Computed values

Si₆C₅Ge (space group Cm, monoclinic), at 4 GPa by GGA-PBE -> lattice parameter a 16.88 Å, unit cell dimension b 3.137 Å, cell length c 5.626 Å, density 3.555 g/cm^3, average nearest-neighbor distance ⟨d_NN⟩ 1.923 Å, shortest Ge nearest-neighbour distance 2.213 Å
Si₂GeSn (space group P4̄m2, tetragonal), +2% biaxial strain parallel to (001), zero out-of-plane strain by PET-MAD-S 1.6 (machine-learned potential) -> ΔE vs. the undeformed cell 8.857 meV/atom, mean in-plane normal stress in the tension-positive convention 2.795 GPa
Na₂KS₃ (space group Amm2, orthorhombic) by GGA-PBE -> volume per atom 25.8 A^3/atom
PtS2 (space group P-3m1), +1.6% biaxial strain in the (0001) plane, other dimensions held by PBE+D3(BJ) -> average nearest-neighbor distance ⟨d_NN⟩ 2.410 Å, shortest Pt nearest-neighbour distance 2.410 Å, maximum first-shell bond length around platinum 2.410 Å